MACE-MPA-0 (machine-learned potential) gives trigonal Tl3AuCo (space group P3m1, No. 156) a bulk modulus K of 42 GPa.
PET-MAD-S 1.6 (machine-learned potential) gives ZrSi4C5 (space group I-4) a bulk modulus K of 199 GPa.